Calculations on Ba2CuO3 (Immm) with SCAN+rVV10 yield a theoretical band gap of 0.00 eV.